Q: What does DFT-HSE06 give for a Ge-vacancy complex in silicon (charge -1, spin 3/2, about C3v symmetry, nucleus: Si with 3 Si at 2.35 to 2.37 Å and 1 Ge at 2.44 Å, 4.37 Å from the atom with the most spin, mean of 3 alike) (remark: the ground state is unsure; the isotropic part lacks core polarization)?
A: The principal ²⁹Si hyperfine value (smallest in size) is -10.1 MHz, the principal ²⁹Si hyperfine value (middle in size) is -10.6 MHz and the principal ²⁹Si hyperfine value (largest in size) is -17.4 MHz.

Q: What does RPBE ΔSCF on r2SCAN+rVV10 geometries give for a Si atom (bonded to N and 3 C; one of 2 alike) of intact adsorbed SiMe3(NHSiMe3) on Ru(0001), with a quarter layer of O in hcp hollows (2×2) (coverage 0.99 per nm²) (remark: its lab check passed, but had no case like this; the hole is probably overscreened in this small cell)?
A: The core-level Si 2p3/2 binding energy (from the Fermi level, calibrated to one measured line) is 100.52 eV.

Q: What does optB88-vdW//r2SCAN+rVV10 give for the reaction MoF5* + H2 → MoHF4* + HF on β-Si3N4(0001) with 6.0 OH and 6.0 NH per nm², carrying the product of O-H* + MoF6 → O-MoF5* + HF (1.50 nm² supercell) (remark: not checked against measurements; the slab has a lower form)?
A: The activation barrier (from the adsorbed state) is 1.52 eV, the transition-state energy (relative to the separated reactants) is 1.44 eV, the reaction energy (from the separated reactants to the adsorbed products) is 0.75 eV, the reaction energy (from the separated reactants to the separated products) is 1.37 eV and the desorption energy of the gaseous product is 0.62 eV.

Task: estimate the RPBE result for a monovacancy in molybdenum (remark: the same calculation in PBEsol missed its lab check).
Answer: isotropic principal value of the elastic dipole (positive if it expands the crystal) -9.2 eV

Q: What does RPBE + a wind-force scattering model give for the jump of one host Y atom into a neighboring Y vacancy in YSi (Cmcm) (3.69 Å jump with fractional vector -0.5, -0.22, -0.5) (remark: the same calculation in r2SCAN missed its lab check; its sign is often wrong in transition metals)?
A: The electron-wind coefficient K, the wind's effective charge times the resistivity (negative if pushed along the electron flow) (current along the jump) is -174 μΩ cm.

Q: What does CCSD(T)//PBE0-D3(BJ) give for the gas-phase reaction MoHCl4 → MoCl3 + HCl (remark: not checked against measurements)?
A: The reaction enthalpy at 298 K is 30.8 kJ/mol.

Q: What does ωB97X-D3(BJ) give for gaseous WF(OH)⁺ (quartet, cation of: fluoro(hydroxo)tungsten)?
A: The zero-point energy is 0.421 eV.

Task: estimate the transition-state theory with Eckart tunneling on PBE0-D3(BJ)//ωB97X-D3(BJ) (ωB97X-V for some structures) result for the gas-phase oxidative addition MoCp(CO)(NO) + HCl → MoHCpCl(CO)(NO) (remark: the same calculation in ωB97M-V missed its lab check on rates; in ωB97M-V at 300 °C it's limited by collisions, so only an upper bound; overstated, as the saddle lies below the reactants; may be far slower at low pressure).
Answer: log10 of the rate constant in cm³ molecule⁻¹ s⁻¹ (100 °C, high-pressure limit) -9.4, log10 of the rate constant in cm³ molecule⁻¹ s⁻¹ (200 °C, high-pressure limit) -9.4, log10 of the rate constant in cm³ molecule⁻¹ s⁻¹ (300 °C, high-pressure limit) -9.3 and log10 of the rate constant in cm³ molecule⁻¹ s⁻¹ (400 °C, high-pressure limit) -9.3

Task: estimate the DFT-r2SCAN result for an O atom (bonded to 2 Ga and 1 Zn; 2.44 Å from the defect) at interstitial H (charge +1; as a hydroxyl; nearest metals In at 2.6 Å, Ga at 2.6 Å, In at 3.0 Å, Ga at 3.0 Å and Zn at 3.5 Å) in amorphous InGaZnO4 of low density (5.53 g/cm³) (remark: not checked against measurements; a learned potential made the glass; includes a lasting rearrangement of the glass; without the cell's charged background, about 0.2 eV higher per unit of positive charge; with the core hole its sign may differ).
Answer: initial-state O 1s binding-energy shift (relative to its element's mean in the defect-free film) -0.54 eV and initial-state O 1s binding-energy shift (relative to the same atom without the defect) -0.70 eV

Task: estimate the r2SCAN+rVV10 result for interstitial Ru in 2H-tungsten diselenide (P63/mmc, no. 194) (remark: this charge state isn't settled).
Answer: distance from the Ru atom to its nearest neighbour, Se (charge 0) 2.33 Å

Task: estimate the DFT-HSE06 result for Ba at a substitutional site in germanium (remark: an unsure finite-size correction; not converged with the cell's size; a charge may not be stable; unreliable, as a larger cell changes the relaxation energy greatly; this method missed its lab check on levels).
Answer: mean phonon energy (electron capture at charge 0) 16 meV

Task: estimate the r2SCAN+rVV10 result for hydroxylated monoclinic HfO2(001) with a bridging OH coverage of 7.6 per nm², in which 0.9 OH per nm² have been replaced by F (1.05 nm² surface cell).
Answer: shift of the vacuum level from the unmodified surface (against the potential deep in the slab) 0.16 eV

Q: What does r2SCAN+rVV10 give for polar orthorhombic (space group No. 29) ZrO2 co-substituted with Gd (12.5% of cation sites) and Si (6.25% of cation sites) plus compensating O-site vacancies (3.12% of O sites) (unstressed, disorder represented by a single Zr26Gd4Si2O62 quasirandom cell) (remark: the polar phase is strongly distorted)?
A: The density is 6.102 g/cm³ and the effective polar phonon frequency is 243 cm-1.

Q: What does a mean-field microkinetic model on rev-vdW-DF2 (worse than guessing on published processes) give for thermal ALD of RuSi on Ru/Si-terminated CsCl-type RuSi(110) from RuCp2, then SiH3N(CH3)2 (doses: 10 Pa for 2 s then 100 Pa for 10 s, with 5 s purges) (remark: this model missed its lab check; growth from the precursor alone may be false; the model has no sink for the precursor's carbon, so any that stays limits growth; no growth of RuSi, with solid C favoured; that may be false, as this functional puts deposition too far uphill)?
A: The net Ru growth per cycle (100 °C) is 0.00 atoms/nm², the net Si growth per cycle (100 °C) is 0.00 atoms/nm², the net Ru growth per cycle (200 °C) is 0.00 atoms/nm², the net Si growth per cycle (200 °C) is 0.00 atoms/nm², the net Ru growth per cycle (400 °C) is 0.080 atoms/nm² and the net Si growth per cycle (400 °C) is 0.12 atoms/nm².

Q: What does HISS give for interstitial O in amorphous Ga2O3 (at a site where it rests at charge 0 as a peroxide ion, with O bonded to Ga at 1.97 Å, Ga at 2.01 Å, and O bonded to Ga at 1.88 Å, Ga at 2.12 Å) (remark: a learned potential made the glass; not checked against measurements, and a related check on crystals missed; a single hole may be bound too weakly; one site in one model)?
A: The effective correlation energy U is -0.90 eV.

Q: What does optB88-vdW//r2SCAN+rVV10 give for the reaction Ru(tmm)(CO)3 → C7H5O3Ru* + H* (by C-H scission; Ru(tmm)(CO)3 = tricarbonyl(trimethylenemethane)ruthenium) at a full inhibitor layer of aniline (bound by aniline → C6H6N* + ½ H2; 2.0 per nm²) on bare W(110) slab (1.48 nm² supercell) (remark: not checked against measurements; no path to this product was searched)?
A: The reaction energy (from the separated reactants to the adsorbed products) is -1.76 eV.